DFT results

- Ga5As3S3 (Pmm2): HSE06 + spin-orbit coupling Seebeck coefficient Sa of the undoped material at 900 K 164 μV K⁻¹, intrinsic Sbb(900 K) -1088 μV K⁻¹, undoped thermopower at 900 K with ∇T along c -466 μV K⁻¹
- Cu3TaSe2S2 (Cmm2): r²SCAN frequency-pressure slope of the highest phonon mode -0.2 cm-1/GPa, Grueneisen coefficient of the highest-lying vibrational mode -0.02, minimum mode Grüneisen parameter for frequencies at or above 50 cm-1 -0.2, bulk modulus (K) 40 GPa
- BaY2Te4 (No. 62), at T = 300 K: r2SCAN+rVV10 100 × F_cubic/F_harmonic at classical thermal displacements 20, percentage share of four-phonon interactions in the scattering of heat-conducting phonons 8, 100 × κC/(κP + κC) 10
- Na2Cr2TiS6 (No. 12), at T = 300 K: r²SCAN median group velocity of heat-carrying phonons along the direction of lowest thermal conductivity 1.5 km s⁻¹, τ_median of heat carriers along the axis of smallest κ 5.7 ps
- CaSnSe3 (No. 148), at T = 300 K: r2SCAN+rVV10 frequency below which phonons contribute 50% of κL 35 cm-1, frequency below which phonons contribute 90% of κL 109 cm-1
- PrV2O6(IO3) (No. 57), at T = 300 K: r²SCAN κL along a 1.5 W/m·K, κ_lat (b axis) 1.3 W/m·K, κL,c 3.2 W/m·K
- BaBiO2Cl (No. 63), hole transport: r2SCAN + spin-orbit coupling highest power factor normalised by the relaxation time at room temperature 10 ×10¹⁰ W/(m K² s), highest power factor normalised by the relaxation time at 600 K 18 ×10¹⁰ W/(m K² s), highest power factor normalised by the relaxation time at 900 K 24 ×10¹⁰ W/(m K² s)
- CaCu2O2 (No. 141), electrons in the conduction band: HSE06 + spin-orbit coupling highest power factor normalised by the relaxation time at room temperature 2.2 ×10¹⁰ W/(m K² s), highest power factor normalised by the relaxation time at 600 K 6.4 ×10¹⁰ W/(m K² s), highest power factor normalised by the relaxation time at 900 K 13 ×10¹⁰ W/(m K² s)
- CrB-type HfPt: r²SCAN transition temperature Tc calculated with μ* set to 0.10 0.00 K, transition temperature Tc calculated with μ* set to 0.16 0.00 K
- CrGeVO6 (No. 102), at T = 300 K: r2SCAN+U frequency below which phonons contribute 50% of κL 107 cm-1, frequency below which phonons contribute 90% of κL 291 cm-1
- B35 CoSn: r²SCAN mean linear CTE at room temperature 11.2 ppm/°C, average linear thermal expansion coefficient between 300 and 1000 K 11.7 ppm/°C, full-QHA average linear expansion coefficient α at room temperature 11.8 ppm/°C, average Gruneisen parameter at room temperature 1.53, (∂P/∂T)_V at room temperature 3.6 MPa/K, relative volume increase due to zero-point motion 0.44 % of volume
- MgB2C2 (No. 58), hole transport: r2SCAN + spin-orbit coupling maximum PF/τ at room temperature with a Seebeck coefficient of at least 100 μV/K in magnitude 4.8 ×10¹⁰ W/(m K² s)